Relaxed structures from a DFT study of the reaction O-H* + InMe3 → O-InMe2* + CH4 (first ligand exchange) on hydroxylated hexagonal La2O3(0001), with 10.0 OH per nm²

They can include metastable forms and reference structures, such as a clean host or a free molecule. Learned potentials proposed many of the starting structures, and made any amorphous part.

A slab (C2H17InLa36O60), relaxed in r2SCAN+rVV10 with the first 45 atoms held:
116
Lattice="11.7859 0 0 -5.893 10.2069 0 0 0 27.5" pbc="T T F"
O 1.963 1.134 6
O 5.892 1.134 6
O 9.82 1.134 6
O -0.001 4.536 6
O 3.927 4.536 6
O 7.856 4.536 6
O -1.966 7.938 6
O 1.963 7.938 6
O 5.892 7.938 6
La -0.001 2.267 6.603
La 3.928 2.267 6.603
La 7.856 2.267 6.603
La -1.965 5.67 6.603
La 1.963 5.67 6.603
La 5.892 5.67 6.603
La -3.93 9.072 6.603
La -0.001 9.072 6.603
La 3.928 9.072 6.603
O 3.927 0 8.106
O 7.855 0 8.106
O 11.784 0 8.106
O 1.962 3.403 8.106
O 5.891 3.402 8.106
O 9.82 3.403 8.106
O -0.002 6.805 8.106
O 3.927 6.805 8.106
O 7.855 6.805 8.106
La 1.96 1.131 9.585
La 5.888 1.131 9.585
La 9.817 1.131 9.585
La -0.005 4.533 9.585
La 3.924 4.533 9.585
La 7.853 4.533 9.585
La -1.969 7.936 9.585
La 1.96 7.936 9.585
La 5.888 7.936 9.585
O -0.004 2.265 10.241
O 3.924 2.265 10.241
O 7.853 2.265 10.241
O -1.968 5.668 10.241
O 1.96 5.668 10.241
O 5.889 5.668 10.241
O -3.933 9.07 10.241
O -0.004 9.07 10.241
O 3.924 9.07 10.241
O 5.884 1.042 12.023
O 1.896 1.161 12.043
O 9.887 1.183 12.038
O 5.884 7.927 11.96
O 3.983 4.572 12.083
O 7.784 4.576 12.084
O -1.93 7.89 12.123
O 1.925 7.894 12.14
O 0.002 4.569 12.273
La 3.911 2.227 12.665
La 7.859 2.223 12.672
La -2.062 5.639 12.743
La 5.886 5.779 12.735
La -0.006 9.062 12.668
La 3.98 9.109 12.749
La 0.001 2.247 12.79
La 2.061 5.633 12.78
La -3.983 9.081 12.75
O 5.879 2.817 14.178
O 5.939 9.872 14.213
O 2.51 3.227 14.305
O 9.216 3.253 14.331
O -4.069 7.157 14.304
O 4.028 7.305 14.333
O 3.648 0.158 14.404
O 8.135 0.248 14.4
H 5.868 3.689 14.66
O 0.015 8.69 15.033
O -1.7 5.873 15.116
O 1.744 5.811 15.17
O -0.052 2.362 15.317
O 5.835 5.183 15.26
La 5.849 0.827 15.691
La 1.996 1.34 15.72
La 5.88 7.805 15.742
La 9.696 1.4 15.793
La 8.059 4.694 15.807
La 3.692 4.514 15.949
La -2.041 8.003 15.945
La 2.078 7.99 15.922
La -0.015 4.631 16.13
O 4.12 2.199 16.715
O 7.454 2.416 16.705
O -4.144 9.358 16.779
O 4.237 9.437 16.854
O 3.894 6.623 17.274
O 7.92 6.597 17.299
O -0.045 6.88 17.28
O -1.898 3.585 17.356
O 1.807 3.664 17.418
O 1.309 9.762 17.482
H 7.437 2.384 17.667
H 4.127 9.098 17.747
H -4.012 9.201 17.719
O -1.325 9.698 17.729
H -0.381 9.508 17.932
H 1.869 10.198 18.126
H 3.869 6.577 18.234
H -0.007 7.146 18.202
H 1.881 3.331 18.315
H 9.68 3.572 18.294
H -3.833 6.649 18.257
H 1.259 1.096 18.713
In 4.075 1.379 18.654
H 6.077 3.107 19.363
C 2.057 1.119 19.458
H 6.633 1.442 19.653
C 5.792 2.13 19.762
H 2.035 0.167 19.994
H 1.819 1.903 20.181
H 5.584 2.244 20.826

A slab (C2H17InLa36O60), relaxed in r2SCAN+rVV10 with the first 45 atoms held:
116
Lattice="11.7859 0 0 -5.893 10.2069 0 0 0 27.5" pbc="T T F"
O 1.963 1.134 6
O 5.891 1.134 6
O 9.82 1.134 6
O -0.001 4.536 6
O 3.927 4.536 6
O 7.856 4.536 6
O -1.966 7.938 6
O 1.963 7.938 6
O 5.891 7.938 6
La -0.001 2.267 6.603
La 3.928 2.267 6.603
La 7.856 2.267 6.603
La -1.965 5.67 6.603
La 1.963 5.67 6.603
La 5.892 5.67 6.603
La -3.93 9.072 6.603
La -0.001 9.072 6.603
La 3.928 9.072 6.603
O 3.926 0 8.106
O 7.855 0 8.106
O 11.784 0 8.106
O 1.962 3.402 8.106
O 5.891 3.402 8.106
O 9.82 3.402 8.106
O -0.002 6.805 8.106
O 3.926 6.805 8.106
O 7.855 6.805 8.106
La 1.96 1.131 9.585
La 5.888 1.131 9.585
La 9.817 1.131 9.585
La -0.005 4.533 9.585
La 3.924 4.533 9.585
La 7.853 4.533 9.585
La -1.969 7.936 9.585
La 1.96 7.936 9.585
La 5.888 7.936 9.585
O -0.004 2.265 10.241
O 3.924 2.265 10.241
O 7.853 2.265 10.241
O -1.968 5.668 10.241
O 1.96 5.668 10.241
O 5.889 5.668 10.241
O -3.933 9.07 10.241
O -0.004 9.07 10.241
O 3.924 9.07 10.241
O 5.906 1.051 12.016
O 1.882 1.182 12.038
O 9.885 1.151 12.042
O 5.894 7.931 11.965
O 4.003 4.578 12.075
O 7.815 4.57 12.117
O -1.957 7.91 12.122
O 1.891 7.878 12.117
O -0.011 4.558 12.279
La 3.922 2.225 12.684
La 7.882 2.215 12.683
La 2.059 5.634 12.741
La 5.893 5.777 12.733
La -3.995 9.119 12.745
La -0.02 9.077 12.662
La 3.941 9.062 12.743
La -0.007 2.242 12.805
La -2.047 5.654 12.762
O 5.937 2.794 14.199
O 3.647 0.279 14.345
O 9.333 3.16 14.343
O 4.023 7.107 14.301
O 5.68 9.831 14.258
O 8.132 0.114 14.421
O 2.608 3.276 14.351
O -4.044 7.352 14.352
H 5.915 3.665 14.674
O -0.067 8.666 15.01
O -1.768 5.798 15.147
O 1.639 5.87 15.099
O 5.969 5.199 15.229
O 0.139 2.294 15.341
La 5.872 0.791 15.728
La 9.894 1.232 15.693
La 5.873 7.827 15.733
La 3.728 4.757 15.787
La 2.239 1.416 15.914
La 8.115 4.549 15.892
La -2.122 8.015 15.945
La 1.954 7.988 15.928
La -0.004 4.573 16.085
O 7.664 2.18 16.721
O 4.448 2.587 16.709
O -4.458 9.489 16.821
O 3.97 9.39 16.943
O -1.692 10.016 17.242
O 7.891 6.613 17.255
O 3.852 6.673 17.334
O -0.03 6.852 17.254
O -1.827 3.559 17.405
O 1.921 3.652 17.367
H 4.376 2.375 17.646
H 7.786 2.203 17.675
H 4.04 8.791 17.694
H -3.998 9.367 17.659
O 1.138 9.642 17.722
H 1.962 10.053 18.005
H 7.839 6.658 18.213
H -0.016 7.017 18.201
H 2.133 3.675 18.303
H 3.808 6.493 18.278
H -1.86 3.485 18.361
In -0.62 9.902 19.009
H 5.985 2.389 19.117
H -1.702 7.429 19.601
C 5.596 1.688 19.86
C -1.036 8.097 20.152
H 4.665 2.101 20.257
H -0.113 7.555 20.374
H 6.307 1.64 20.687
H -1.508 8.345 21.103
